DFT results

Crystal & Space group & Theory & Result \\
\hline
CaIr2SiGe & P4/nmm & PBEsol & bulk modulus B 160 GPa \\
Mn2Co2SiGe & Pmn21 & PBEsol & formation energy from the elements -0.35 eV atom⁻¹ \\